DFT results

We ran BEEF-vdW on ZnBaO$_{2}$ [P4/nmm, No. 129] and found that its calculated energy gap is 1.85 eV.
We ran CHGNet 0.3.0 (machine-learned potential) on Fe$_{6}$Si$_{3}$N$_{2}$ [R$\bar{3}$m, No. 166] (at 6 GPa) and found that its volume is 11.4 Å³/atom.